Computed values

In the lab, CHf2Sn (P63/mmc) shows a density of 11.8 g/cm³ (theoretical density from lattice parameters). DFT-r2SCAN gives CHf2Sn (R-3m) a theoretical density of 11.55 g cm⁻³, a signed distance to the hull of all other phases (positive above) of 65 meV per atom, an E_coh of 6.67 eV per atom and a density of states at the Fermi energy of 0.44 per eV per atom. r²SCAN+rVV10 predicts that AcTeBr (P4/nmm) has a theoretical density of 7.29 g cm⁻³, a signed distance to the hull of all other phases (positive above) of 19 meV per atom and an E_coh of 4.76 eV per atom. DFT-r2SCAN predicts that PON (Pmmn) has a theoretical density of 3.10 g cm⁻³, a signed distance to the hull of all other phases (positive above) of 332 meV per atom and an E_coh of 4.62 eV per atom. DFT-r2SCAN predicts that Pb8Pd5 (Pm-3m) has a theoretical density of 11.54 g cm⁻³, an E_coh of 3.49 eV per atom and a density of states at the Fermi energy of 0.498 per eV per atom. DFT-PBEsol gives C2La2S (C2/m) a theoretical density of 5.62 g cm⁻³ and a density of states at the Fermi energy of 0.40 per eV per atom. DFT-r2SCAN predicts that RaAgAu (I41md) has a theoretical density of 9.47 g cm⁻³, a signed distance to the hull of all other phases (positive above) of 12 meV per atom, an E_coh of 3.09 eV per atom and a density of states at the Fermi energy of 0.40 per eV per atom. r²SCAN+rVV10 gives CsZr2Te6 (Immm) a theoretical density of 5.99 g cm⁻³, an E_coh of 4.07 eV per atom and a density of states at the Fermi energy of 0.14 per eV per atom. r²SCAN+rVV10 predicts that LiHg2In2 (I4/mmm) has a theoretical density of 9.65 g cm⁻³, a signed distance to the hull of all other phases (positive above) of 14 meV per atom, an E_coh of 1.84 eV per atom and a density of states at the Fermi energy of 0.36 per eV per atom.